According to PBE+D3(BJ), a two-dimensional crystal of InPN2 (two layers, turned 180°, N over N) has a lattice constant a of 2.991 Å, a mean distance to the nearest neighbour of 1.812 Å, a height between the outermost atoms of 10.86 Å and a spacing of the two layers' centres of 7.127 Å.